First-principles data

When germanium-doped Pca2_1 ZrO$_{2}$ (6.25% of cation sites) with the dopants filling neighbouring cation planes perpendicular to the polar c axis successively (fully relaxed Zr$_{30}$Ge$_{2}$O$_{64}$ supercell) is calculated with GGA-PBEsol, the mean static permittivity (at fixed strain) is 28.1, the static permittivity along the long axis a (at fixed strain) is 22.6, the static permittivity along b (at fixed strain) is 30.4 and the static permittivity along the polar axis c (at fixed strain) is 31.4.
We ran LDA on wurtzite ZnO with Na on 4.17% of the cation sites and Y on 4.17% of the cation sites (stress-free, one quasi-random Zn44Na2Y2O48 cell) (remark: not checked against measurements) and found that its static permittivity perpendicular to c (at fixed strain) is 9.16 and its static permittivity along c (at fixed strain) is 10.54.
When a P$_{Si}$ center in disilicon dinitride oxide (#36) (charge -2, spin 1/2, about C1 symmetry, nucleus: Si with 1 O at 1.62 Å and 3 N at 1.72 to 1.74 Å, 2.74 Å from the atom with the most spin) is calculated with PBEsol on HSE06 geometries (remark: this charge is never the stable one), the net spin on the atom (in its Voronoi cell) is 0.008 electrons.
We ran detailed balance with unit sticking on RPBE//rev-vdW-DF2 on MoOBr$_{2}$ bound to the silicon-terminated (10$\bar{1}$1) face of hexagonal-phase MoSi$_{2}$ (remark: the same calculation in rev-vdW-DF2 missed its lab check on binding energies) and found that its log10 of the desorption rate constant in s⁻¹ (200 °C) is -9.3, its log10 of the desorption rate constant in s⁻¹ (300 °C) is -4.4 and its log10 of the desorption rate constant in s⁻¹ (400 °C) is -1.0.